| crystal | space group | case | theory | remark | electron affinity (EA) [eV] | experimental value |
|---|---|---|---|---|---|---|
| In1 N3 Sc1 Y1 | C2/m | (100) surface, t_film = 14.7 Å | DFT-PBEsol | - | 2.69 | - |
| ordered PtTe0.5S0.5Se | - | 2D sheet | RPBE | doubtful | 3.93 | - |
| monoclinic InGaO3 | C2/m | (100) surface, 6.4 Å film | DFT (r2SCAN) | - | 4.42 | - |
| Ga1 P1 | - | (110) surface, t_film = 7.7 Å | DFT (LDA) | - | 4.38 | electron affinity 3.45 eV (single crystal, (110) face, cleaved surface, approximate preliminary value, photoemission) |